Computed values

When vacancy-mediated migration of Pt in purple plague (AuAl₂) (Fm3̄m) (starting from Pt on Al's site and a vacancy of Al, whose lowest pair has Pt moved to Au's site) is calculated with r²SCAN (remark: not checked against measurements; the host rearranges differently round the pair and the lone vacancy), the solute-vacancy binding energy (positive if they attract) is 0.92 eV.
When substitutional Fe on the B site (Fe_B) in freestanding monolayer h-BN is calculated with rev-vdW-DF2 (remark: depends on the cell's size; a lower bound, as the guest's own compounds aren't counted; not checked against measurements), the formation energy when neutral (B-rich, with Fe from bcc Fe) is 6.39 eV and the formation energy when neutral (N-rich, with Fe from bcc Fe) is 3.84 eV.
When an extra Ni atom in hydrogenated amorphous silicon carbide (SiC:H) with 42% H (charge +2, mean over cells' lowest sites) is calculated with r²SCAN (remark: the glass is a bond-switching model), the net spin moment is 0.0 μB.
When the Si–Si complex (Si_{La}–Si_{La}) in hexagonal lanthanum oxide (P3̄m1) (charge 0, C1 but nearly Cs symmetry, local vibrational mode: the 2nd highest of 6, mainly a stretch of O-Si) is calculated with r²SCAN, the share of the mode's kinetic energy (on an O 1.65 Å from the defect's Si) is 0.52, the share of the mode's kinetic energy (on the defect's Si with the shorter distance to its nearest O) is 0.28, the share of the mode's kinetic energy (on an O 1.64 Å from the defect's Si) is 0.16 and the angle of the motion from the c axis (for the defect's Si with the shorter distance to its nearest O) is 36 degrees.